Calculated properties

compound	case	functional	remark	effective Hubbard correlation energy U of the defect at charge 0 [eV]
hydrogen interstitial close to the amorphous SiO2/amorphous InGaZnO4 interface	depth of 1.0 Å in amorphous InGaZnO4 from interface 1, 1 O neighbor(s) in charge state +1, 2 Ga neighbor(s) in charge state -1	TASK	one site in one model; the same calculation in HSE06 missed its lab check	-4.06